r2SCAN+rVV10 gives wurtzite ZnO with 66.7% Mg on the cation sublattice (stress-free, one quasi-random Mg32Zn16O48 cell, uniform polarization reversal through the layered hexagonal structure) (remark: not checked against measurements) a total energy change on polarization reversal with the dopant configuration frozen of -0.2 meV per formula unit.
r2SCAN+rVV10 gives polar orthorhombic (Pca21) Hf0.5Zr0.5O2 with Ge on 6.25% of the cation sites ((111) film at +2% biaxial strain, one quasi-random Hf15Zr15Ge2O64 cell, uniform polarization reversal with the polar and spacer layers swapping roles) (remark: not checked against measurements) a total energy change on polarization reversal with the dopant configuration frozen of 0.7 meV per formula unit, a ferroelectric polarization P_s along c, half of the total reversal 2P_s of 36.9 μC/cm2 and an out-of-plane spontaneous polarization of 21.0 μC/cm2.
DFT (PBEsol) predicts that polar orthorhombic (Pca2_1) HfO2, Gd on 6.25% of cation sites, Si on 3.12% of cation sites, compensating O vacancies on 1.56% of O sites (stress-free, one quasi-random Hf29Gd2SiO63 cell, uniform polarization reversal with the polar and spacer layers swapping roles) (remark: not checked against measurements; includes an atom's hop to another site) has a total energy change on polarization reversal with the dopant configuration frozen of 19.8 meV per formula unit and a ferroelectric polarization P_s along c, half of the total reversal 2P_s of 44.6 μC/cm2.
r2SCAN+rVV10 gives polar orthorhombic (Pca21) HfO2 with Ca on 3.12% of the cation sites and compensating vacancies on 1.56% of the O sites (stress-free, one quasi-random Hf31CaO63 cell, uniform polarization reversal with the polar and spacer layers swapping roles) (remark: not checked against measurements) a total energy change on polarization reversal with the dopant configuration frozen of 17.7 meV per formula unit and a ferroelectric polarization P_s along c, half of the total reversal 2P_s of 50.3 μC/cm2.
DFT (r2SCAN) predicts that polar orthorhombic (Pca2_1) Hf0.5Zr0.5O2, Y on 3.12% of cation sites, Ga on 3.12% of cation sites, compensating O vacancies on 1.56% of O sites (stress-free, one quasi-random Hf15Zr15YGaO63 cell, uniform polarization reversal with the polar and spacer layers swapping roles) (remark: not checked against measurements) has a total energy change on polarization reversal with the dopant configuration frozen of 12.5 meV per formula unit and a ferroelectric polarization P_s along c, half of the total reversal 2P_s of 46.4 μC/cm2.
DFT (PBEsol) gives strontium-doped HfO2 in the polar Pca2_1 phase, Sr on 3.12% of cation sites with compensating V_O on 1.56% of O sites ((111) film at 0% biaxial strain, one quasi-random Hf31SrO63 cell, uniform polarization reversal with the polar and spacer layers swapping roles) (remark: not checked against measurements) a total energy change on polarization reversal with the dopant configuration frozen of 21.3 meV per formula unit and a ferroelectric polarization P_s along c, half of the total reversal 2P_s of 50.0 μC/cm2.
DFT (PBEsol) gives strontium-doped HfO2 in the polar Pca2_1 phase, Sr on 3.12% of cation sites with compensating V_O on 1.56% of O sites (stress-free, one quasi-random Hf31SrO63 cell, uniform polarization reversal with the polar and spacer layers swapping roles) (remark: not checked against measurements) a total energy change on polarization reversal with the dopant configuration frozen of 20.7 meV per formula unit and a ferroelectric polarization P_s along c, half of the total reversal 2P_s of 49.7 μC/cm2.
DFT (r2SCAN) gives Y,Ta-codoped polar orthorhombic HfO2 (Pca2₁) with 12.5% Y and 12.5% Ta on the cation sites (stress-free, one quasi-random Hf24Y4Ta4O64 cell, uniform polarization reversal with the polar and spacer layers swapping roles) (remark: not checked against measurements) a total energy change on polarization reversal with the dopant configuration frozen of -7.2 meV per formula unit and a ferroelectric polarization P_s along c, half of the total reversal 2P_s of 50.4 μC/cm2.
r2SCAN+rVV10 predicts that scandium-doped ZrO2 in the polar Pca2_1 phase, Sc on 6.25% of cation sites with compensating V_O on 1.56% of O sites ((111) film at -2% biaxial strain, one quasi-random Zr30Sc2O63 cell, uniform polarization reversal through the tetragonal structure) (remark: not checked against measurements) has a total energy change on polarization reversal with the dopant configuration frozen of 0.8 meV per formula unit, a ferroelectric polarization P_s along c, half of the total reversal 2P_s of 52.7 μC/cm2 and an out-of-plane spontaneous polarization of 31.4 μC/cm2.
r2SCAN+rVV10 gives polar orthorhombic (Pca21) Hf0.5Zr0.5O2 with La on 6.25% of the cation sites and compensating vacancies on 1.56% of the O sites ((001) film at 0% biaxial strain, one quasi-random Hf15Zr15La2O63 cell, uniform polarization reversal with the polar and spacer layers swapping roles) (remark: not checked against measurements) a total energy change on polarization reversal with the dopant configuration frozen of 30.4 meV per formula unit and a ferroelectric polarization P_s along c, half of the total reversal 2P_s of 45.9 μC/cm2.
DFT (PBEsol) predicts that magnesium-doped ZrO2 in the polar Pca2_1 phase, Mg on 3.12% of cation sites with compensating V_O on 1.56% of O sites ((001) film at +2% biaxial strain, one quasi-random Zr31MgO63 cell, uniform polarization reversal through the tetragonal structure) (remark: not checked against measurements; the tetragonal structure is no minimum here, so the path may pass by others) has a total energy change on polarization reversal with the dopant configuration frozen of 6.6 meV per formula unit and a ferroelectric polarization P_s along c, half of the total reversal 2P_s of 42.7 μC/cm2.
r2SCAN+rVV10 gives dysprosium-doped HfO2 in the polar Pca2_1 phase, Dy on 6.25% of cation sites with compensating V_O on 1.56% of O sites (stress-free, one quasi-random Hf30Dy2O63 cell, uniform polarization reversal with the polar and spacer layers swapping roles) (remark: not checked against measurements) a total energy change on polarization reversal with the dopant configuration frozen of 16.8 meV per formula unit and a ferroelectric polarization P_s along c, half of the total reversal 2P_s of 49.5 μC/cm2.